Simulation summary

IrCoAl2, (110) film, about 10 Å thick, with Cu for the outermost Al
functional: DFT-r2SCAN
magnetic moment: 0.20 μB/atom

trigonal Zr<sub>3</sub>Ti<sub>2</sub>NbN<sub>6</sub> [#156]
functional: DFT-PBEsol
formation energy: -1.77 eV/atom

rhombohedral yttrium oxide chloride
functional: HSE06+D3
lattice constant a: 3.778 Å
lattice constant c: 28.34 Å
lab value: a = 3.776, c = 27.95 Å (trigonal, YOF type, single crystal)

monoclinic TaSnS<sub>4</sub> [#12], ultrathin sheet, layer count 2
functional: DFT (LDA)
remark: doubtful
work function: 5.95 eV

PbFe2SnO6 [Pmn21]
functional: rMS-RPBEl
remark: not the ground state
density of states within about 0.4 eV of the Fermi level: 0.357 states/eV per atom
spin polarisation near the Fermi level: -33.72 %
largest spin moment on one atom: 3.329 μB

Pt3Au [P4/mmm], (110) surface, 3.9 Å film
functional: DFT-r2SCAN
density of states within about 0.2 eV of the Fermi level: 1.740 states/eV per atom

rhombohedral BaAgZn<sub>2</sub> [#166], neutral boron interstitial, supercell size: 32 atoms, reference: pure elements
functional: MACE-MPA-0 (machine-learned potential)
formation energy: 2.04 eV

lanthanum zirconium oxide pyrochlore
functional: HSEsol
calculated widest gap near the Fermi level: 5.573 eV
calculated gap between filled and empty levels: 5.573 eV

monoclinic Ca<sub>5</sub>LaN<sub>4</sub> [#12]
functional: OFR2
remark: doubtful: it includes the strain energy of another functional's geometry
formation energy: -0.98 eV/atom

orthorhombic GdSeO<sub>3</sub>Cl [#62], (010) face, 7.0 Å slab
functional: BEEF-vdW
largest spin moment on one atom: 6.756 μB

Cu2Ge [P4/nmm]
functional: MACE-MPA-0 (machine-learned potential)
volume: 14.1 Å³/atom

rhombohedral Ag<sub>3</sub>NO<sub>3</sub>Se [#161], manganese at the silver position, 1 of 12 replaced
functional: DFT-r2SCAN
substitution energy: -1.43 eV